r²SCAN+rVV10 gives C16Hf16Sb8Ta4Tl [P-3m1, trigonal] a crystallographic density Dx of 10.70 g/cm3, an atomization energy per atom of 7.26 eV/atom and a total density of states (TDOS) at EF of 0.287 per eV per atom. r2SCAN gives the (001) face of CdInMg18Ni8Sb8Te12 [Pm, monoclinic] (remark: on the second side of (001), nearest to Ni) an Ea(H2(g) dissociative adsorption, r2SCAN) of 0.3 eV and a transition-state energy ETS for dissociative adsorption of H2 (r²SCAN) of 0.30 eV. DD-r²SCANH with spin-orbit coupling gives lead zirconate [R-3, rhombohedral] a bandgap difference (lowest direct − fundamental, DD-r2SCANH) of 0.45 eV. r2SCAN gives MgAl2GeP4 [I-42m] a calculated energy band gap of 1.70 eV. r2SCAN predicts that Al3Mn2Si [C2, monoclinic] has a net magnetization of 0.00 μ_B/atom. r²SCAN for the defects, against the other code's G0W0 band edges gives O10SnTi4 [P-1, triclinic] a p-type pinning level above the G0W0 valence band edge of 1.60 eV and an n-type doping limit below the G0W0 CBM of 0.17 eV. r2SCAN predicts that Ca3O4Zn [P-1, triclinic] has an E_f of -2.76 eV/atom. r2SCAN gives Co2CsGe4LaNi2 [P-4m2, tetragonal] a net magnetization of 0.00 μ_B/atom. DD-r²SCANH with spin-orbit coupling gives AgBaInSe3 [Cmcm, orthorhombic] a bandgap difference (lowest direct − fundamental, DD-r2SCANH) of 0.00 eV. r2SCAN gives NaMgAl3TiSi2O12 [C2] a shear modulus μ of 41 GPa and a modulus of elasticity of 103 GPa. r²SCAN+rVV10 gives H in an interstitial position in CsTe4 [P21/c, monoclinic] a H binding energy (one added atom) of -0.95 eV, a relaxation volume of one H interstitial of 8.0 Å³ and a net cell magnetic moment change ΔM for one added H atom of 1 Bohr magnetons. r²SCAN+rVV10 gives the (0001) face of BrF2Gd2O3Y [P-3m1, trigonal] a γ_surf of 0.15 J/m2. r2SCAN gives Al3O7P [P21/c, monoclinic] a volume per atom of 9.8 A^3/atom. r2SCAN gives CoInSc2 [Fm-3m, cubic] a shear modulus μ of 47 GPa and a modulus of elasticity of 120 GPa. HSE06 with spin-orbit coupling where it matters, over all directions predicts that Mg4O7Zn3 [Cmmm, orthorhombic] (carriers: electrons) has an average electron effective mass of 0.30 m_0. r2SCAN gives AlNiTa [Cmcm, orthorhombic] a volume per atom of 13.8 A^3/atom.